DFT results

clean Si(001)-2×1 apart from a top layer of Ge, reaction AsH* → As* + H* (decomposition of an adsorbed fragment; the group's H moves to a surface Ge atom that is bonded to its site) bridging neighbouring atoms of two dimers in one row (Ge and Ge), periodic cell with a 2.36 nm² cross section | r2SCAN+rVV10 | saddle-point distance R(H···Ge) of the bond formed in the reaction: 1.72 angstrom | saddle-point distance R(As···H) of the bond broken in the reaction: 2.05 angstrom | lower bound on the imaginary frequency of the transition state: 791 cm⁻¹